DFT results

Formula  Symmetry  Functional  Remark  Formation energy referenced to the Amm2 phases of KRb3Cl4F4 and KRb3Br4F4 [meV/atom]
ordered K0.5Rb1.5BrClF2  Amm2, #38  r2SCAN+D3(BJ)-ATM  doubtful: it includes the strain energy of another functional's geometry  -5.994